DFT results

r2SCAN meta-GGA run on manganese orthostannate in No. 65 finished: theoretical minimum direct band gap = 1.672 eV
rVV10 run on HgPtCl6 in C2/m finished: theoretical Eg = 1.13 eV